First-principles data

Crystal & System & Functional & Remark & Overall ΔE‡ including the desorption step (greatest rise from any state to any that follows it) [eV] \\
\hline
(101) face of α-cristobalite (SiO$_{2}$) bearing 4.9 single silanols (≡Si–OH) per square nanometre & reaction O-Ga(NMe2)2* + NH3 → O-Ga(NH2)(NMe2)* + HNMe2 (co-reactant's ligand exchange; following O-H* + Ga(NMe2)3 → O-Ga(NMe2)2* + HNMe2; the grafted Ga is bonded to one O and one OH of the surface), lateral cell size 1.63 nm² & HSE06-D3(BJ)//r²SCAN+rVV10 & r2SCAN+rVV10 missed its lab check on barriers; a barrierless path may exist; a higher saddle may lie on the way; the path ends above the lowest product, and the step's own rise may be far lower; the saddle covers only a later part of the step & 1.37 \\